First-principles data

crystal; space group; system; functional; result
CuMnO2; No. 2; +2% isotropic strain within the (001) plane; r²SCAN; "longest distance from Mn to its first shell of neighbours 1.951 Å; strain normal to the (001) plane -1.004 %"
BaCaSnO4; No. 36; -; SevenNet-0 (machine-learned potential); lowest optical phonon at the zone centre (negative if imaginary) -141.8 cm⁻¹